At the GGA-PBEsol level, TaMnRh₆ (No. 123) shows a volume of 13.8 Å³/atom.

At the HSE level, Ag2SnTe3 (Cmc21) shows a volume of 33.9 Å³/atom.

At the optB88-vdW level, BaRh3Ge2 (P6/mmm) shows a volume of 19.2 Å³/atom.

At the HSE level, Mg2Hg4SeS5 (P1) shows a volume of 25.4 Å³/atom.

According to GGA-PBEsol, Ga₄B₂P₄SbAs (No. 21) has a volume of 18.5 Å³/atom.

At the MACE-MPA-0 (machine-learned potential) level, MnFeCu2Te4 (P-42m) (remark: not the ground state) shows a volume of 26.4 Å³/atom.

According to r²SCAN, CaFeNiSi₂ (No. 119) has a volume of 15.0 Å³/atom.

At the r2SCAN+SOC level, Zr₃NbN₃ (No. 63) shows a volume of 13.3 Å³/atom.